Computed values

PBEsol + Landauer transport gives Cl at the Σ3 (110) twist grain boundary in bcc Mo (substituting for Mo, 2.37 solute atoms per nm²) (remark: the same calculation in r2SCAN missed its lab check on pure metals' clean boundaries; the solute changed the boundary's structure; may not be converged) an impurity-induced excess boundary resistance (resistance × area) of 0.315 fΩ m², an area-normalized resistance of 1.06 fΩ m², a mean probability of electron backscattering at the interface of 55.8 % and a conductance per area from the Landauer formula of 0.5286 ×10¹⁵ S/m².
LAK + Landauer transport predicts that the O interstitial solute at the 22° (10 -9 -1 7)/(5 -11 6 7) asymmetric GB in hcp-Ru (site 55 of 136, sorted from most to least stable with an ML potential, 0.84 solute atoms nm⁻²) (remark: the same calculation in r2SCAN missed its lab check on pure metals' clean boundaries) has an impurity-induced excess boundary resistance (resistance × area) of -0.007 fΩ m², an area-normalized resistance of 0.657 fΩ m², a mean electron reflection probability for incidence from the (10 -9 -1 7) grain of 50.6 %, a mean electron reflection probability for incidence from the (5 -11 6 7) grain of 51.7 % and a conductance per area from the Landauer formula of 0.7781 ×10¹⁵ S/m².